First-principles data

delafossite PtCoO2(01-12)/cubic ScAuSn(110) interface by r2SCAN+rVV10 (remark: this method failed a lab check: work of separation) -> work of interfacial separation 3.06 J/m^2
rhombohedral cesium oxide (10-14)/α-Ge3N4(10-10) interface by r2SCAN+rVV10 -> work of interfacial separation 2.11 J/m^2, shortest film–substrate distance 1.71 Å, interface dipole -2.70 eV
orthorhombic Ru4Si3(001)/hexagonal zirconium(10-10) interface by r2SCAN+rVV10 -> work of interfacial separation 4.38 J/m^2, shortest film–substrate distance 2.65 Å, contact potential 0.792 eV
hexagonal aluminum nitride (11-20)/monoclinic AlGa3N4(010) [wurtzite (11-20)] interface by r2SCAN+rVV10 -> work of interfacial separation 4.84 J/m^2, shortest film–substrate distance 1.88 Å, interface dipole -0.324 eV
tetragonal Hf3Ge2(110)/monoclinic ScAl3N4(010) [wurtzite (11-20)] interface by r2SCAN+rVV10 (remark: this method failed a lab check: work of separation) -> work of interfacial separation 2.32 J/m^2
tetragonal lead titanate (100)/cubic cadmium selenide (110) interface by r2SCAN+rVV10 -> work of interfacial separation 0.682 J/m^2, shortest film–substrate distance 2.32 Å, interface dipole -1.22 eV
cubic YIr2(111)/fcc copper(111) interface, coincidence cell 2 by r2SCAN+rVV10 -> work of interfacial separation 3.14 J/m^2, shortest film–substrate distance 2.42 Å, contact potential -1.39 eV
Pnma Ru2Si(100) on R-3m Bi2Se3(0001) by r2SCAN+rVV10 (remark: this method failed a lab check: work of separation) -> work of interfacial separation 2.19 J/m^2